DFT results

Task: estimate the RPBE result for Te diffusion in fcc Ag (bulk) (remark: the same calculation in r2SCAN missed its lab check).
Answer: energy penalty for substitutional occupancy by Te relative to its most stable state there 0.00 eV and energy of the Te–vacancy complex on Ag sites above the most stable Te configuration there 0.41 eV